PBEsol run on θ-tantalum mononitride, Ta-site Be (BeTa) (remark: not checked against measurements) finished: change in defect formation energy at -1.5% volumetric strain under hydrostatic deformation = -110 meV, change in defect formation energy at +1.5% volumetric strain under hydrostatic deformation = 92 meV, change in defect formation energy at -2% biaxial strain in the (001) plane = -322 meV, change in defect formation energy at +2% biaxial strain in the (001) plane = 162 meV, formation energy change ΔE_form (uniaxial stress ∥ [100], -1% strain) = -44 meV, formation energy change ΔE_form (uniaxial stress ∥ [100], +1% strain) = 41 meV
HSE06 at r²SCAN's lattice run on diamond cubic elemental silicon [Fd-3m, No. 227], F-C pair (F_i–C_Si), q = -1, point group Cs, approximately C_2v finished: average C–Si bond length (2 bonds of the defect C, 64-site supercell, single k-point) = 1.979 Å, length of the shortest F–Si bond at the defect center in a supercell of 64 lattice sites with single-k-point sampling = 1.823 Å
r²SCAN+SOC + Boltzmann transport with a constant mean free path run on LaAg2 [Imma, No. 74], crystal structure from r²SCAN, cell edges a, b, c in order of increasing length (remark: the same calculation in r2SCAN missed its lab check) finished: apparent charge-carrier density from the modulus of the mean Hall constant at 295 K = 10.6 ×10²² cm⁻³, Hall mobility μH at 295 K per nanometer of mean free path = 0.390 cm²/Vs
CCSD(T)//ωB97X-D3(BJ) run on gas-phase ion-pair formation e⁻ + GaH3(OMe2) → GaH2(OMe2)⁺ + H⁻ + e⁻ (remark: not checked against measurements) finished: thermochemical onset at 0 K = 8.28 eV
r²SCAN+rVV10 run on amorphous Si2N2O, reaction Si-O + HBr → Si-Br + H-O of one molecule with one Si-O bond, at one 1.62 Å bond picked for a low transition state, with the attacked Si bonded to 2 O and 2 N, and the leaving O to 2 Si at an angle of 120° to the bond (remark: a learned potential made the glass; rough, as the saddle's unstable mode wasn't resolved; the attacked bond doesn't fully break; a higher saddle may lie on the way) finished: ΔZPE‡ relative to the separated gas molecule and glass host = 0.08 eV
RPBE//rev-vdW-DF2 run on adlayer of SiH3 on the Si termination of Mo5Si3(110), slab cell with a surface area of 1.01 nm² (remark: not checked against measurements) finished: E_form per adsorbate (mean, 1.0 nm⁻², reference states SiH4(g), H2(g)) = -0.81 eV, E_form per adsorbate (mean, 2.0 nm⁻², reference states SiH4(g), H2(g)) = -0.75 eV, E_form per adsorbate (mean, 3.0 nm⁻², reference states SiH4(g), H2(g)) = -0.69 eV, E_form per adsorbate (mean, 5.0 nm⁻², reference states SiH4(g), H2(g)) = -0.44 eV, E_form per adsorbate (mean, 6.0 nm⁻², reference states SiH4(g), H2(g)) = -0.37 eV, E_form per adsorbate (mean, 7.0 nm⁻², reference states SiH4(g), H2(g)) = -0.20 eV
RPBE//rev-vdW-DF2 run on the reaction OH* → H* + O* on Ni/Si-terminated NiSi(111) (remark: not checked against measurements) finished: reaction energy with each species adsorbed separately = -0.35 eV
ωB97M-V//ωB97X-D3(BJ) run on gas-phase fragmentation of HfHCl⁺ to H⁺ and neutral HfCl (remark: not checked against measurements) finished: dissociation energy at 0 K = 9.06 eV
r²SCAN run on low-density non-crystalline InGaZnO4 (mass density 5.24 g/cm³), Zn atom (bonded to 3 O; 3.45 Å from the defect) at interstitial H (charge -1; as H on metal; nearest metals In at 1.9 Å, In at 2.1 Å, Ga at 3.1 Å, Zn at 3.3 Å and Zn at 3.5 Å) (remark: such values missed their lab check; a learned potential made the glass; usually not the lowest form at this charge) finished: ⁶⁷Zn quadrupole coupling C_Q (eQV_zz/h) = 53.4 MHz, EFG tensor asymmetry = 0.53
LAK on r²SCAN geometries run on amorphous In-Ga oxide (In:Ga = 1:2), O atom (bonded to 1 In and 2 Ga; 2.70 Å from the defect) at an O vacancy (charge 0; the missing O was bonded to 4 Ga; nearest metals Ga at 1.8 Å, Ga at 2.1 Å, Ga at 2.3 Å, Ga at 2.3 Å and Ga at 3.2 Å) (remark: such values missed their lab check; a learned potential made the glass) finished: C_Q(¹⁷O) = 4.82 MHz
r²SCAN+rVV10//rev-vdW-DF2 run on splitting of adsorbed CO into adsorbed carbon and adsorbed O on Si-terminated NbSi2(10-12) (remark: the same calculation in rev-vdW-DF2 missed its lab check) finished: forward activation barrier from the adsorbed reactant = 1.14 eV, ETS − E(gas-phase reactant) = -0.32 eV
HSE06 (partly with r²SCAN force constants) + T-matrix and Boltzmann transport run on carbon (C) [Fd-3m, No. 227], O at a substitutional site (OC), [defect] = 1×10²⁰ cm⁻³, q = -2, ignoring scattering from mobile carriers (remark: the same calculation in r2SCAN missed its lab check on dopants that give free carriers; from a small supercell, whose images affect the defect strongly) finished: lattice thermal conductivity (LTC) at T = 200 K = 1500 W m-1 K-1, lattice thermal conductivity (LTC) at T = 400 K = 568 W m-1 K-1, lattice thermal conductivity (LTC) at T = 600 K = 463 W m-1 K-1
B2GP-PLYP-D3(BJ)//ωB97X-D3(BJ) run on gaseous PGMEA, name: 1-methoxy-2-propyl acetate (remark: not checked against measurements) finished: ionization energy (adiabatic, cation rearranged) = 8.33 eV
r²SCAN run on Ca and Ta co-doped wurtzite GaN (16.7% and 8.33% of cation sites, respectively), zero stress, single Ga36Ca8Ta4N48 SQS, lowest-energy unconstrained switching path found, 48 f.u. reversed (remark: not checked against measurements) finished: polarisation switching barrier = 79.3 meV per formula unit
transition-state theory on r²SCAN+rVV10 run on Si30B8O72 glass (a borosilicate with cation ratio B:Si = 4:15), reaction B-O + NH3 → B-NH2 + H-O of one molecule with one B-O bond, one scissile bond (1.36 Å, chosen for a low TS), attacked B center bound to 3 O, leaving-group O to 1 B and 1 Si at 141° to the scissile bond (remark: not checked against measurements; the glass is a bond-switching model; no tunnelling or back reaction) finished: log10 of the pre-exponential factor in s⁻¹ at 900 °C, including the zero-point contribution = 13.4
PBE0-D3(BJ)/SMD//B3LYP-D4 run on aqueous cleavage of the Ge-O bond of GeH(GeH3)2-OH (a cluster model of germanium) by F⁻, 3 extra explicit H2O, [etchant] = 1 M, associative pathway (remark: this method missed its lab check; the change with temperature is unreliable; rough, as its top isn't a saddle) finished: lg(k/s⁻¹) per bond from Eyring theory at 80 °C and c(etchant) = 1 mol/L = -1.4
HSE06 on r²SCAN geometries run on amorphous Ga-Zn oxide (Ga:Zn = 1:2), Zn atom (bonded to 4 O; 3.71 Å from the defect) at interstitial H (charge -1; as a hydroxyl; nearest metals Zn at 2.3 Å, Zn at 2.4 Å, Ga at 2.6 Å, Ga at 2.6 Å and Ga at 2.9 Å) (remark: such values missed their lab check; a learned potential made the glass; metals trap two of the electrons, and in HSE06 such forms are almost never as stable as charge +1) finished: ⁶⁷Zn quadrupole coupling C_Q (eQV_zz/h) = -18.7 MHz
LDA run on antipolar o-phase of Hf0.5Zr0.5O2 with space group P 2_1/b 2_1/c 2_1/a (Pbca), film constrained in plane to the (001) net of the polar phase, biaxially strained by +2%, own lowest-energy orientation, alloy modeled by one Hf16Zr16O64 SQS (remark: not checked against measurements) finished: film energy relative to the polar orthorhombic phase (Pca2_1) film = -24.4 meV per formula unit
r²SCAN run on La2Al2I [P63/mmc], r2SCAN structure (remark: without dispersion, so weakly bound layers or chains may lie too far apart) finished: G/A (ballistic) across (0001) = 0.0905 ×10¹⁵ S/m², G/A (ballistic) across (10-10) = 0.297 ×10¹⁵ S/m², G/A (ballistic) across (11-20) = 0.303 ×10¹⁵ S/m², G/A (ballistic) across (10-11) = 0.291 ×10¹⁵ S/m²
r²SCAN+rVV10 run on H/Ru(0001) (1 ML, fcc hollow), F atom (in C4HF6; bonded to C; F-C 1.31 Å; one of 2 alike) of reacted hexafluorobutadiene (turned into C4HF6 (with H from the slab, on Ru)), θ = 0.99 nm⁻² (remark: other products may be lower) finished: height above the topmost non-hydrogen atom of the adsorbate-free surface = 3.5 Å
r²SCAN+rVV10 run on α-quartz SiO2(0001) with 9.7 geminal silanols per nm², after adsorbing 2.8 HF per nm², reaction HF(g) → HF(surface, split or whole), 1.44 nm² cell (remark: not checked against measurements) finished: mean energy change of the reaction on going from zero to this coverage = -0.78 eV, mean energy change of the reaction on going from 1.4 nm⁻² to this coverage = -0.82 eV
HSE06-D3(BJ)//r²SCAN+rVV10 run on NH2/NH-terminated β-Si3N4(0001) (6.0 NH2 nm⁻², 6.0 NH nm⁻²), reaction N-MoCl4* + N2H4 → N-MoCl3(NHNH2)* + HCl (co-reactant's ligand exchange; following N-H* + MoCl5 → N-MoCl4* + HCl; the grafted Mo is bonded to one N of the surface; one surface proton has also moved), in-plane supercell area 1.50 nm² (remark: r2SCAN+rVV10 missed its lab check on barriers; a lower path may exist; the saddle may be that of another motion) finished: activation energy with respect to the adsorbed reactant = 1.19 eV, energy of the transition state above the separated reactants = 0.27 eV, Ea,rev (from an intermediate) = 0.71 eV, overall activation energy, largest rise from any state to a later one, with desorption included = 1.58 eV
r²SCAN with semicore states run on amorphous phase of In-Ga-Zn-O with 10:1:1 cation stoichiometry, Zn atom (bonded to 4 O at 1.91 to 2.04 Å), pristine, quenched model 4 (remark: such values missed their lab check; a learned potential made the glass; the sign means little, as η is near 1) finished: ⁶⁷Zn quadrupole coupling C_Q (eQV_zz/h) = -17.4 MHz
PBEsol (partly with r²SCAN force constants) + T-matrix and Boltzmann transport run on wurtzite zinc(II) oxide, oxygen monovacancy (V_O), charge state 0, defect concentration 1×10²⁰ cm⁻³, T = 300 K, within the RTA (remark: the same calculation in r2SCAN missed its lab check; a lower structure may have been missed; this charge state may not be the stable one) finished: frequency below which phonons carry 50% of the heat = 1.7 THz, phonon MFP at 50% thermal conductivity accumulation = 150 nm
HISS run on O vacancy near the interface of orthorhombic Hf0.5Zr0.5O2(100) on amorphous SiO2, 1.8 Å into the orthorhombic Hf0.5Zr0.5O2 from interface 1, total charge 0, reaction: the O vacancy + H2 → 2 H on its cations (remark: one path at one site in one model; an end point may not be fully relaxed; more than one step, with one saddle converged; not checked against measurements) finished: apparent activation energy relative to the separated neutral site and gas-phase H2 = 0.66 eV
HSE06 run on V_O defect in the interface region of SiO2 on Si(111), distance to interface 2 = 5.6 Å, in a-SiO2, Si coordination number 2 (remark: one site in one model; one charge is only metastable; this method missed its lab check; includes rebonding) finished: total mass-weighted displacement, +2/0 = 15.5 amu^½ Å
transition-state theory on optB88-vdW//r²SCAN+rVV10 run on bare W(110), tetrakis(ethylmethylamido)hafnium adsorbed on a full inhibitor layer of acetic acid (bound by AcOH → C2H3O2* + ½ H2; 7.4 per nm²), 1.48 nm² cell (remark: not checked against measurements; with estimated vibrations) finished: log10(k_des/s⁻¹) for molecular desorption at 150 °C = 11.1, log10(k_des/s⁻¹) for molecular desorption at 250 °C = 12.9
optB88-vdW//rev-vdW-DF2 run on Mo(CO)6* + O* → Mo(CO)5* + CO2* on Mo(110) (9.1 O/nm² precoverage), slab cell with a surface area of 1.75 nm² (remark: the same calculation in rev-vdW-DF2 missed its lab check on clean surfaces' barriers; the barrier may be too high, as the path starts above the reactants' lowest state; the saddle has no imaginary mode on a rigid slab; the clean surface's cell may differ in width) finished: ΔETS relative to the clean surface (gas-phase reference for both) = 2.59 eV
harmonic transition-state theory on r²SCAN+rVV10//rev-vdW-DF2 run on reaction Ir(hfac)(CO)* → Ir(hfac)* + CO* on Ir(111), hfac: hexafluoroacetylacetonate (remark: the same calculation in rev-vdW-DF2 missed its lab check on barriers) finished: log10 of the forward rate constant in s⁻¹ at 200 °C = 6.2, log10 of the forward rate constant in s⁻¹ at 300 °C = 7.4, log10 of the forward rate constant in s⁻¹ at 400 °C = 8.3, log10 of the backward rate constant in site⁻¹ s⁻¹ at 300 °C and unit coverages = 7.8
scalar-relativistic CCSD(T) run on free pair of neutral oxygen and lanthanum atoms, pair energy minus the sum of the isolated-atom energies, lowest state found (remark: not checked against measurements; less sure, as one determinant describes the pair poorly) finished: interaction potential at an internuclear distance of 0.3 Å = 3298.0 eV
HSE06 run on wurtzite gallium(III) nitride, interstitial N (N_i), charge 0, spin 1/2, about Cs symmetry, nucleus: Ga with 4 N at 1.97 to 2.07 Å, 3.41 Å from the atom with the most spin (remark: the isotropic part lacks core polarization) finished: ⁶⁹Ga isotropic hyperfine coupling = -13.4 MHz, ⁶⁹Ga anisotropic hyperfine parameter b (A∥ = a + 2b) = 0.03 MHz
r²SCAN run on amorphous In-Ga-Zn oxide (In:Ga:Zn = 4:2:3), In atom (bonded to 5 O; to 6 O without the defect; 2.74 Å from the defect) at an O vacancy (charge +2; the missing O was bonded to 3 In and 1 Ga; nearest metals In at 2.0 Å, In at 2.4 Å, In at 2.7 Å, Ga at 2.9 Å and In at 3.2 Å) (remark: such values missed their lab check, which had only other elements; a learned potential made the glass) finished: ¹¹⁵In quadrupolar coupling constant C_Q = 354 MHz, EFG tensor asymmetry = 0.56